First-principles data

Within DFT (PBEsol), a neutral nickel-on-titanium antisite defect (Ni_Ti) in cubic TiNi4Au [F-43m, cubic] (24 atoms/cell) is found to have an electronic DOS in a window of about ±0.4 eV centered on the Fermi energy of 1.073 states/eV per atom, a near-E_F spin polarization of -3.64 %, a total magnetic moment per cell of 0.631 μB and a maximum spin magnetic moment on a single atom of 0.202 μB. Sulfur-site gallium (Ga_S) (site 2 of 3) in monoclinic V5S8 [C2/m, monoclinic] (1/16 substitution) was studied in hybrid DFT (HSE06), where its electronic DOS in a window of about ±0.4 eV centered on the Fermi energy equals 0.018 states/eV per atom, its total magnetic moment per cell equals 21 μB and its maximum spin magnetic moment on a single atom equals 2.344 μB. Tantalum-site scandium (Sc_Ta) (4-fold site) in triclinic Ta3Si [P1, triclinic] (1/24 substitution) was studied in DFT (r2SCAN), where its unit cell dimension a equals 5.125 Å, its b-axis length equals 7.705 Å, its unit cell dimension c equals 7.703 Å, its doped-site bond distance d_avg, averaged over the 4 nearest neighbours equals 2.667 Å and its relative change in volume per atom equals 0.603 %. Within DFT (r2SCAN), a neutral H interstitial in LaIrCoO6 [P312] (27-atom cell, from the pure elements) is found to have an E_form of -0.82 eV.